Computed values

Formula	Space group	System	Functional	Remark	Result	experimental value
LiAg2SbI6	P4/m	-	PBE	doubtful: the gap is so narrow that the bands may be inverted	harmonic mean of the directional hole effective masses 0.050 m0	-
AgLiTaNbO6	R3	-	MACE-MPA-0 (machine-learned potential)	-	volume 12.0 Å³ per atom	-
ZrN	P63/mmc	-0.5% uniaxial strain along [0001]	LDA	-	N(E) within ~0.2 eV of EF 0.256 states/eV per atom	-
RuFe6	C2/m	+3% uniaxial strain along [010]	PBEsol	-	unit-cell edge length a 16.09 Å; unit cell dimension b 4.116 Å; lattice parameter c 2.461 Å; density ρ 8.926 g/cm^3; average nearest-neighbor distance 2.411 Å; shortest Ru nearest-neighbour distance 2.461 Å	-
Mg2Zn2S3Se	P1	Cm order with 58% unlike pairs	B3LYP	-	calculated Eg 3.81 eV	-
rocksalt ScAs	-	-	r2SCAN	without LO-TO splitting	top zone-centre optical mode 234 cm⁻¹	-
Sc3InAlN5	I4mm	+3% biaxial strain in the (110) plane, other dimensions held	PBEsol	-	average nearest-neighbor distance 2.149 Å; shortest N nearest-neighbour distance 2.049 Å; longest N bond length in the first coordination shell 2.550 Å	-
SnGeBi4Te8	-	sheet	LDA	-	IP 5.08 eV	-
TaW3S4Se4	P3m1	-	PBE+D3(BJ)	doubtful	N(E) within ~0.4 eV of EF 0.195 states/eV per atom	-
PbB2GeO6	R-3	-1.5% biaxial strain in the (0001) plane, other dimensions held	HSE06@PBE	-	calculated Eg 5.13 eV	-
IrRh	Pmmm	-0.5% uniaxial strain along [001]	PET-MAD-S 1.6 (machine-learned potential)	-	strain energy Es 0.512 meV/atom; uniaxial stress (tension positive) -2.318 GPa	-
BaSrMn2O6	P-6m2	+2.4% uniaxial strain along [1-100], other dimensions held	PBE	not the ground state	largest single-site spin moment (m_max) 2.727 μ_B; strain energy Es 2.846 meV/atom; uniaxial stress (tension positive) 3.022 GPa	-
RhCo	R-3m	-1% uniaxial strain along [1-100]	PBEsol	-	total magnetic moment per atom 1.03 μB per atom	-
CuS	P42/mmc	+3% uniaxial strain along [110]	PW91	-	calculated Eg 0.00 eV	-
alpha-SnO	P4/nmm	-1.2% biaxial strain in the (001) plane	r²SCAN+D3(BJ)	-	N(E) within ~0.2 eV of EF 0.042 states/eV per atom; strain energy Es 3.396 meV/atom; mean in-plane stress σ∥ (positive = tensile) -2.416 GPa	-
Ba2FeNbO6	P4/mmm	+1.6% biaxial strain in the (001) plane	CHGNet 0.3.0 (machine-learned potential)	-	volume 14.3 Å³ per atom	-
Ti	Im-3m	-	LDA	-	N(E) within ~0.2 eV of EF 2.283 states/eV per atom; average Fermi velocity 3.000 10⁵ m/s	-
Pt2Ni2SiGe3	Pm	+1% uniaxial strain along [001]	PBEsol	-	N(E) within ~0.2 eV of EF 0.372 states/eV per atom; strain energy Es 0.535 meV/atom; uniaxial stress (tension positive) 1.283 GPa	-
CdHgZnSe3	P3m1	-	mBJ	-	harmonic mean of the directional hole effective masses 0.314 m0	-
PbHgZnS3	P3m1	-	MACE-MPA-0 (machine-learned potential)	-	formation energy from the elements -0.38 eV/atom	-
Ba4AlGa3Si4H4	P3m1	-	MACE-MPA-0 (machine-learned potential)	-	lowest q = 0 optical phonon frequency ν_opt (minus sign if imaginary) 67.76 cm⁻¹	-
Li2SrSnS4	I-42m	+1.2% uniaxial strain along [100]	PBEsol	-	lattice parameter c 7.789 Å; density ρ 3.328 g/cm^3; average nearest-neighbor distance 2.497 Å; shortest Li nearest-neighbour distance 2.451 Å; longest Li bond length in the first coordination shell 2.475 Å; average transverse strain -0.367 %	unstrained Li2SrSnS4 (tetragonal, I-42m): a = 6.659, c = 7.918 Å, density = 3.296 g/cm³ (calculated from X-ray cell)
ZrTaGe2	Pmmm	-	PET-OMAD-S (machine-learned potential)	-	shear modulus (VRH average) 55.59 GPa; VRH Young's modulus 147.5 GPa; VRH Poisson's ratio 0.327; longitudinal sound velocity vl (polycrystalline) 4.675 km/s; transverse sound velocity vt of the polycrystalline aggregate 2.371 km/s; Debye temperature from elastic constants 304.6 K	-
Ga3AlP2As2	Amm2	+1.2% uniaxial strain along [010]	PBE	-	calculated Eg (direct) 0.954 eV	-